Computed values

- H-terminated Si(100)-(2×1) (one H per dimer atom), C atom (in C5H5Ru; bonded to H, 2 C and Ru; one of 5 alike) of the adsorbed product of the step Si-H* + RuCp2 → Si-Ru(C5H5)* + CpH, coverage 0.85 × 10¹⁴ cm⁻²: r2SCAN on r2SCAN+rVV10 geometries (remark: the product may have lower forms) initial-state Bader charge of C (no core hole) -0.07 e, highest minus lowest initial-state C 1s core-level shift (CLS) among like atoms 0.18 eV
- bare RuAl (110) substrate, surface Ru atom (bonded to H, 6 Al and 4 Ru, and to C of the adsorbate; 0.2 Å above the adsorbate-free surface's top heavy atom; one of 2 alike) beside intact adsorbed (benzene)(1,3-cyclohexadiene)ruthenium, coverage 1.00 × 10¹⁴ cm⁻²: RPBE ΔSCF on r2SCAN+rVV10 geometries (remark: its lab check passed, but had no case like this; partly dissociated, with a bond stretched by over 18%; its calibration, in a metal, may not carry over; at best metastable, as a reacted form is lower) Ru 3d5/2 binding energy (referenced to the Fermi level, calibrated to one measured line) 278.95 eV
- O at a subsurface interstitial site of Si-terminated CoSi<sub>2</sub>(111), least strongly bound atom of the O adlayer (10.1 nm⁻², 5 per cell), lowest-energy site at a depth of up to 2.58 Å, other adatoms remaining on the surface: r2SCAN+rVV10 on rescaled rev-vdW-DF2 geometries (remark: the same calculation in rev-vdW-DF2 missed its lab check on pure metals; the thin clean slab is slightly more stable with its upper planes slid; the layer reconstructs the surface, and other reconstructions may be lower; metastable, as a structure with a displaced host atom lies over 1 eV lower; reference state: metastable, as a structure with a displaced host atom lies lower) energy relative to adsorbed O 0.94 eV
- non-crystalline InGaZnO<sub>4</sub> formed by cooling at 3 kelvin per picosecond, O atom (neighbours Ga at 1.83 Å (which has 4 O), Zn at 1.89 Å (4 O), Ga at 2.00 Å (4 O), In at 2.65 Å (6 O); 2.06 Å from the defect) at an O vacancy (charge +2; the missing O was bonded to 2 Ga and 1 Zn; nearest metals Ga at 1.9 Å, Zn at 1.9 Å, Ga at 2.0 Å, Zn at 3.2 Å and Zn at 3.3 Å): LAK ΔSCF on r2SCAN geometries (remark: not checked against measurements; a learned potential made the glass; without the cell's charged background, about 0.2 eV higher per unit of positive charge) ΔE<sub>B</sub>(O 1s) with respect to the pristine-film O average 0.63 eV
- bare C54-phase TiSi<sub>2</sub>(001), inhibitor layer of aniline (bound by aniline → C6H6N* + H*), 1.57 nm² periodic slab model: r2SCAN+rVV10 (remark: this method missed its lab check on layers' densities and losses; the full layer is bonded otherwise than a lone molecule; the slab has a lower form) reaction energy per added molecule from 3.8 to 4.5 per nm² -1.07 eV, reaction energy per added molecule from 4.5 to 5.1 per nm² -0.62 eV
- gas-phase reaction CH3CH(OH)CH2NCH2 → CH3CHCHNCH2 + H2O: PBE0-D3(BJ) magnitude of the imaginary frequency at the transition state 1832 cm⁻¹, C–H distance in the transition state, breaking bond 1.471 Å, C–O distance in the transition state, breaking bond 1.772 Å, O···H distance in the TS geometry (bond making) 1.206 Å
- W adatom on Ru(0001), unreacted with the surface: r2SCAN+rVV10 (remark: this method missed its lab check) adatom binding energy E<sub>b</sub>, free-atom reference (positive = bound) 6.83 eV
- zinc-blende AlAs (F-43m), interstitial Ru: DD-RSH-CAM (remark: a lower state may be missing; this method missed its lab check on levels) 300 K emission peak width (FWHM) for capture of a CBM electron by the +1 charge state 0.28 eV
- a-InGaZnO (In:Ga:Zn = 1:3:6), O atom (of a hydroxyl; neighbours Zn at 1.97 Å (which has 4 O), In at 2.15 Å (5 O); H at 0.970 Å; 0.97 Å from the defect) at interstitial H (charge +1; as a hydroxyl; nearest metals Zn at 2.5 Å, In at 2.5 Å, Zn at 2.8 Å, In at 2.8 Å and Zn at 2.8 Å): LAK on r2SCAN geometries (remark: such values missed their lab check; a learned potential made the glass; the sign means little, as η is near 1) ¹⁷O C_Q -7.47 MHz, quadrupolar asymmetry parameter η<sub>Q</sub> 0.77
- t-HfO<sub>2</sub> (001) slab in vacuum (P42/nmc, 6 cation layers), 1 O removed from each face of the 25 Å² slab cell with 2 F added for each one, indexed using cell edges of 3.6, 3.6 and 5.2 Å: r2SCAN+rVV10 (remark: not checked against measurements; the film left that phase as it relaxed, and what it became depends on the search) surface excess stress per side of the slab, parallel to the 5.04 Å cell axis (negative if compressive) 0.11 N/m, excess in-plane normal force per unit width per face perpendicular to the 5.04 Å cell edge (positive in tension) 1.72 N/m, excess shear stress per face along the 5.04 Å cell edge (absolute value) 1.93 N/m
- hydroxylated α-Al<sub>2</sub>O<sub>3</sub> substrate, (0001) face, bridging OH site density 15.3 nm⁻², reaction OH* + MeSO3H → O3SMe* + H2O (surface group's replacement), 1.37 nm² simulation cell: ωB97M-V//r2SCAN+rVV10 (remark: not checked against measurements) E<sub>ads</sub> before reaction (negative = bound) -0.99 eV, reaction energy ΔE, separated reactants → separated products -0.78 eV
- amorphous In-Ga-O with In:Ga = 1:1, Ga atom (bonded to 4 O at 1.81 to 1.88 Å), undefected host, quenched structure no. 1: LAK on r2SCAN geometries (remark: such values missed their lab check; a learned potential made the glass) ⁷¹Ga NMR quadrupolar coupling parameter C_Q 14.6 MHz
- Ni(CH<sub>2</sub>CHCH<sub>2</sub>)* on Ni(111): optB88-vdW//rev-vdW-DF2 (remark: the same calculation in rev-vdW-DF2 missed its lab check) energy of formation from Ni(s), CH<sub>4</sub>(g) and H<sub>2</sub>(g) 2.98 eV
- reaction Rh(CH2CHCHCH2)(Cp)* + H* → Rh(CH2CHCHCH2)* + CpH* on Rh(111): RPBE//rev-vdW-DF2 (remark: this method puts whole depositions too far uphill) Δ<sub>r</sub>E for separately adsorbed species 0.03 eV
- bare Cu(111), ordered monolayer of the carboxylic acid C13H10O2 (R-COOH → RCOO* + ½ H2, R = biphenyl-4-yl), 5.21 molecules per nm², 2 per cell: optB88-vdW on rev-vdW-DF2 geometries (remark: this kind of calculation missed its lab check; such changes were mostly too negative; noisy by about 0.05 eV) work function difference (coated minus uncoated) -1.67 eV
- reaction Ti(CH3CH(CH2)CH3)CpCl2* + H* → TiCpCl2* + CH3CH(CH3)CH3* on Al-terminated Al3Ti(110): optB88-vdW//rev-vdW-DF2 (remark: this method puts whole depositions too far uphill) Δ<sub>r</sub>E for separately adsorbed species -1.38 eV
- wurtzite AlN (P63mc), Ca on Al's site, with the pure elements as reservoirs: rev-vdW-DF2 with HSE06 band edges (remark: not converged with the cell's size; not checked against measurements) ΔH<sub>f</sub> (E<sub>F</sub> = E<sub>VBM</sub> + E<sub>g</sub>/2) 2.89 eV, ground-state defect charge for E<sub>F</sub> − E<sub>V</sub> = E<sub>g</sub>/2 -1 e
- gaseous FeCpEt(CO)⁺, doublet, cation of: carbonyl(cyclopentadienyl)(ethyl)iron: ωB97X-D3(BJ) minimum Fe–C distance between central atom and ligand 1.856 Å, maximum centre-to-ligand Fe–C distance 2.146 Å, θ(C–Fe–C) 86 deg, smallest angle between the Fe–C and Fe–Cp vectors 125 deg, largest C–Fe–cyclopentadienyl angle 126 deg
- the gas-phase dissociation SnCl(OH)⁺ → SnCl⁺ + OH: ωB97M-V//ωB97X-D3(BJ) (remark: not checked against measurements) ΔE<sub>diss</sub>(0 K) 1.36 eV
- gaseous InMe3(PMe3), name: trimethyl(trimethylphosphine)indium: ωB97M-V//ωB97X-D3(BJ) (remark: the ion is at best metastable) In 5p contribution to the orbital occupied by the extra electron in the fragmented anion 52 %, In 5s contribution to the orbital occupied by the extra electron in the fragmented anion 19 %, C 2p contribution to the orbital occupied by the extra electron in the fragmented anion 10 %, H 1s contribution to the orbital occupied by the extra electron in the fragmented anion 6 %, portion of the attached electron's MO in the fragmented anion not spanned by the occupied free-atom shells 9 %, r<sub>rms</sub> of the excess-electron orbital (fragmented anion) 2.3 Å
- the reaction SiF2N(CH3)2* → SiFN(CH3)2* + F* on Ru/Si-terminated CsCl-type RuSi(110): harmonic transition-state theory on r2SCAN+rVV10//rev-vdW-DF2 (remark: the same calculation in rev-vdW-DF2 missed its lab check on barriers) base-10 logarithm of the forward reaction rate constant in s⁻¹ at 200 °C 2.2, base-10 logarithm of the forward reaction rate constant in s⁻¹ at 300 °C 4.3, base-10 logarithm of the forward reaction rate constant in s⁻¹ at 400 °C 5.7, log10 k<sub>b</sub> (s⁻¹ per site, unit coverages) at 300 °C 12.1
- the aqueous cleavage of the Si-O bond of Si(OSi(OH)3)F2-OSi(OH)3 (a cluster model of SiO2) by HF with H3O⁺, 3 further explicit waters, etchant at 1 mol/L, its parts already together, associative path: LC-ωPBE-D3(BJ)/SMD//B3LYP-D4 (remark: this method missed its lab check; the change with temperature is unreliable) base-10 logarithm of the per-bond Eyring rate in s⁻¹ at 80 °C and a pre-associated etchant concentration of 1 mol L⁻¹ 3.4
- InP (indium monophosphide), Co interstitial (Co<sub>i</sub>): DD-RSH-CAM (remark: a lower state may be missing; this method missed its lab check on levels) photoluminescence linewidth at room temperature for recombination of a valence-band hole with the defect in charge state +1 0.31 eV
- lone Rh atom on a substrate-free h-BN monolayer having a single vacancy at an B site: HSE06+rVV10 on r2SCAN+rVV10 geometries (remark: not checked against measurements; leaving the opening costs more) trans-sheet penetration energy barrier measured from the as-landed position 2.69 eV